Computed values

Hf<sub>2</sub>N<sub>2</sub>S [P-3m1], (0001) slab, terminated by a half layer of S, with Hf beneath by r2SCAN => γ<sub>surf</sub> 1.14 J m-2